Calculated properties

| crystal | space group | theory | result |
|---|---|---|---|
| Cs2TlPu3O12 | C2/m | r²SCAN | electron density of states mass 5.5 m_e; effective density of conduction states at 300 K 3.2e+20 per cm³; distance to the next conduction band of its spin 0.03 eV; distance to the conduction bottom of the other spin 0.37 eV; hole mass 3.1 m_e; hole density of states mass 2.2 m_e |
| Ru2GeAs | Pmc2_1, #26 | r²SCAN | shear modulus 100 GPa; Young's modulus 257 GPa; Poisson ratio 0.29; density 9.79 g/cm³; hydrostatic bulk modulus 198 GPa; universal anisotropy index 0.15 |
| Hf5Ge4 | P63/mcm | r²SCAN | states at Fermi level with spin-orbit coupling 0.36 per eV per atom |
| TiNb2O7 | Cm | r²SCAN | hydrostatic bulk modulus 168 GPa |
| PbIn2I6 | R3, #146 | r²SCAN+rVV10 | volume 40.8 Å³/atom |
| AgAuF6 | R-3 | r²SCAN | electron mass (in the ab plane) 1.4 m_e; electron mass (along c) 1.1 m_e |
| Nb3RhN | Cmcm | r²SCAN | reflectance (450 nm) 54 %; reflectance (550 nm) 58 %; reflectance (633 nm) 59 %; reflectance (650 nm) 59 % |
| TaNbFe2 | P4/mmm, #123 | r²SCAN | electrons per atom (filled shells, Ta 5d) 4.0; band centre from the Fermi level (filled shells, Ta 5d) -2.78 eV; electrons per atom (filled shells, Nb 4d) 4.3; band centre from the Fermi level (filled shells, Nb 4d) -2.60 eV; electrons per atom (filled shells, Fe 3d) 6.8; band centre from the Fermi level (filled shells, Fe 3d) -2.16 eV |